Simulation summary

1. two-atom system of uncharged Si and Br in free space, ΔE = E_pair − ΣE_atom, lowest electronic state identified: scalar-relativistic MP2 (remark: not checked against measurements) pair potential V(r) at r = 0.2 Å 9277.6 eV, pair potential V(r) at r = 0.25 Å 5783.3 eV, pair potential V(r) at r = 0.3 Å 3757.1 eV, pair potential V(r) at r = 0.35 Å 2554.1 eV, pair potential V(r) at r = 0.4 Å 1814.8 eV, pair potential V(r) at r = 0.45 Å 1339.6 eV
2. two-atom system of uncharged Kr and Nb in free space, ΔE = E_pair − ΣE_atom, lowest electronic state identified: scalar-relativistic ωB97M-V (remark: not checked against measurements) pair potential V(r) at r = 1.3 Å 60.00 eV, pair potential V(r) at r = 1.4 Å 40.78 eV, pair potential V(r) at r = 1.5 Å 27.84 eV, pair potential V(r) at r = 1.6 Å 19.05 eV, pair potential V(r) at r = 1.8 Å 8.924 eV, pair potential V(r) at r = 2 Å 3.944 eV
3. two-atom system of uncharged Sc and I in free space, ΔE = E_pair − ΣE_atom, lowest electronic state identified: scalar-relativistic r²SCAN (remark: not checked against measurements) pair potential V(r) at r = 0.25 Å 11306.6 eV, pair potential V(r) at r = 0.3 Å 7306.0 eV, pair potential V(r) at r = 0.35 Å 4933.9 eV, pair potential V(r) at r = 0.4 Å 3468.7 eV, pair potential V(r) at r = 0.45 Å 2526.3 eV, pair potential V(r) at r = 0.5 Å 1883.9 eV
4. two-atom system of uncharged Br and Ta in free space, ΔE = E_pair − ΣE_atom, lowest electronic state identified: scalar-relativistic CCSD(T) (remark: not checked against measurements; lacks spin-orbit coupling, which matters here; less sure, as one determinant describes the pair poorly) pair potential V(r) at r = 1.8 Å 2.747 eV, pair potential V(r) at r = 2 Å -1.652 eV, pair potential V(r) at r = 2.2 Å -3.284 eV
5. two-atom system of uncharged Li and Y in free space, ΔE = E_pair − ΣE_atom, lowest electronic state identified: scalar-relativistic r²SCAN (remark: not checked against measurements) pair potential V(r) at r = 2.4 Å -0.341 eV
6. two-atom system of uncharged S and Os in free space, ΔE = E_pair − ΣE_atom, lowest electronic state identified: scalar-relativistic r²SCAN (remark: not checked against measurements; lacks spin-orbit coupling, which matters here) pair potential V(r) at r = 1 Å 123.9 eV, pair potential V(r) at r = 1.1 Å 76.03 eV, pair potential V(r) at r = 1.2 Å 45.50 eV, pair potential V(r) at r = 1.3 Å 26.25 eV, pair potential V(r) at r = 1.4 Å 14.04 eV, pair potential V(r) at r = 1.5 Å 6.321 eV
7. two-atom system of uncharged P and Zr in free space, ΔE = E_pair − ΣE_atom, lowest electronic state identified: scalar-relativistic CCSD(T) (remark: not checked against measurements) pair potential V(r) at r = 1.2 Å 46.97 eV, pair potential V(r) at r = 1.3 Å 30.17 eV, pair potential V(r) at r = 1.4 Å 18.93 eV, pair potential V(r) at r = 1.5 Å 11.11 eV, pair potential V(r) at r = 1.6 Å 5.708 eV, pair potential V(r) at r = 1.8 Å -0.587 eV
8. two-atom system of uncharged B and Ar in free space, ΔE = E_pair − ΣE_atom, lowest electronic state identified: scalar-relativistic LDA (remark: not checked against measurements) pair potential V(r) at r = 0.3 Å 959.7 eV, pair potential V(r) at r = 0.35 Å 667.1 eV, pair potential V(r) at r = 0.4 Å 478.3 eV, pair potential V(r) at r = 0.45 Å 353.9 eV, pair potential V(r) at r = 0.5 Å 270.3 eV, pair potential V(r) at r = 0.6 Å 170.2 eV
9. an isolated pair of neutral B and Cr atoms, lowest electronic state found, relative to the separate atoms: scalar-relativistic r²SCAN (remark: not checked against measurements) pair potential V(r) at r = 1.4 Å 1.121 eV, pair potential V(r) at r = 1.5 Å 0.098 eV, pair potential V(r) at r = 1.6 Å -0.530 eV
10. two-atom system of uncharged H and Ag in free space, ΔE = E_pair − ΣE_atom, lowest electronic state identified: scalar-relativistic MP2 (remark: not checked against measurements) pair potential V(r) at r = 0.6 Å 56.22 eV, pair potential V(r) at r = 0.7 Å 30.78 eV, pair potential V(r) at r = 0.8 Å 16.85 eV, pair potential V(r) at r = 0.9 Å 8.834 eV, pair potential V(r) at r = 1 Å 4.062 eV, pair potential V(r) at r = 1.1 Å 1.191 eV
11. two-atom system of uncharged K and Mo in free space, ΔE = E_pair − ΣE_atom, lowest electronic state identified: scalar-relativistic CCSD(T) (remark: not checked against measurements) pair potential V(r) at r = 0.35 Å 3930.2 eV, pair potential V(r) at r = 0.4 Å 2720.7 eV, pair potential V(r) at r = 0.45 Å 1944.9 eV, pair potential V(r) at r = 0.5 Å 1435.5 eV, pair potential V(r) at r = 0.6 Å 833.2 eV, pair potential V(r) at r = 0.7 Å 510.0 eV
12. two-atom system of uncharged He and Co in free space, ΔE = E_pair − ΣE_atom, lowest electronic state identified: scalar-relativistic Hartree-Fock (remark: not checked against measurements) pair potential V(r) at r = 1.2 Å 5.988 eV, pair potential V(r) at r = 1.3 Å 4.327 eV, pair potential V(r) at r = 1.4 Å 3.219 eV, pair potential V(r) at r = 1.5 Å 2.474 eV, pair potential V(r) at r = 1.6 Å 1.951 eV, pair potential V(r) at r = 1.8 Å 1.274 eV
13. an isolated pair of neutral Li and Ru atoms, lowest electronic state found, relative to the separate atoms: scalar-relativistic MP2 (remark: not checked against measurements) pair potential V(r) at r = 0.1 Å 8969.9 eV, pair potential V(r) at r = 0.125 Å 6180.6 eV, pair potential V(r) at r = 0.15 Å 4471.0 eV, pair potential V(r) at r = 0.2 Å 2617.3 eV, pair potential V(r) at r = 0.25 Å 1699.9 eV, pair potential V(r) at r = 0.3 Å 1158.1 eV
14. two-atom system of uncharged La and Hf in free space, ΔE = E_pair − ΣE_atom, lowest electronic state identified: scalar-relativistic CCSD(T) (remark: not checked against measurements; lacks spin-orbit coupling, which matters here) pair potential V(r) at r = 1.1 Å 195.7 eV, pair potential V(r) at r = 1.2 Å 127.8 eV, pair potential V(r) at r = 1.3 Å 84.36 eV, pair potential V(r) at r = 1.4 Å 55.48 eV, pair potential V(r) at r = 1.5 Å 36.42 eV, pair potential V(r) at r = 1.6 Å 23.52 eV
15. pair of neutral Al atoms in vacuum, ΔE = E_pair − ΣE_atom, lowest electronic state identified: scalar-relativistic r²SCAN (remark: not checked against measurements) pair potential V(r) at r = 0.8 Å 105.3 eV, pair potential V(r) at r = 0.9 Å 68.43 eV, pair potential V(r) at r = 1 Å 46.64 eV, pair potential V(r) at r = 1.1 Å 33.01 eV, pair potential V(r) at r = 1.2 Å 23.93 eV, pair potential V(r) at r = 1.3 Å 17.50 eV
16. two-atom system of uncharged Sc and Hf in free space, ΔE = E_pair − ΣE_atom, lowest electronic state identified: scalar-relativistic r²SCAN (remark: not checked against measurements; lacks spin-orbit coupling, which matters here) pair potential V(r) at r = 1 Å 133.8 eV, pair potential V(r) at r = 1.1 Å 84.29 eV, pair potential V(r) at r = 1.2 Å 53.81 eV, pair potential V(r) at r = 1.3 Å 34.39 eV, pair potential V(r) at r = 1.4 Å 21.51 eV, pair potential V(r) at r = 1.5 Å 13.08 eV